{"compound": "Ba4Ag3Al", "space_group": "Pmm2, orthorhombic", "method": "DFT-r2SCAN", "average Bader volume of Ba [Å³]": 34.7, "average Bader volume of Ag [Å³]": 39.4, "average Bader volume of Al [Å³]": 38.1}
{"compound": "Li2BaCu2P2", "space_group": "R-3m, rhombohedral", "method": "DFT-r2SCAN", "average Bader volume of Li [Å³]": 3.4, "average Bader volume of Ba [Å³]": 26.0, "average Bader volume of Cu [Å³]": 17.2, "average Bader volume of P [Å³]": 27.3}
{"compound": "NbV3Ru6", "space_group": "P21/m, monoclinic", "method": "DFT-r2SCAN", "average Bader volume of Nb [Å³]": 13.3, "average Bader volume of V [Å³]": 8.9, "average Bader volume of Ru [Å³]": 16.6}
{"compound": "LaRhPdGe2", "space_group": "P4/nmm, tetragonal", "method": "DFT-r2SCAN", "average Bader volume of La [Å³]": 21.1, "average Bader volume of Rh [Å³]": 19.5, "average Bader volume of Pd [Å³]": 20.3, "average Bader volume of Ge [Å³]": 17.0}